Compound; Space group; Case; Theory; Remark; Magnetic moment per atom [Bohr magnetons per atom]
scandium chromium aluminum germanide ScCr6AlGe5; P-6m2; -; DFT (PBE); -; 0.00
SiMoTa2O8; P-4m2; -; DFT (PBEsol); -; 0.19
intermetallic ReFePtNi; Pmmm; -; rSCAN; not the ground state; 0.83
Fe6SiO8; P6_3mc; -; r2SCAN meta-GGA; -; 0.00
intermetallic TiNb2MoCo8; P-4m2; (100) in-plane biaxial strain of -1%; DFT (PBE); -; 0.30
rubidium vanadium bromide RbVBr3; P6_3/mmc; in the unit cell of RbVCl3; DFT (PBEsol); doubtful: the run may have ended in a false, metastable or unconverged electronic or spin state; 0.48
yttrium vanadium boride Y2VB2; P4_2/mnm; -; DFT (PBE); -; 0.00
Pd3Co3Si2Ge; Pm; -; DFT (PBEsol); -; 0.22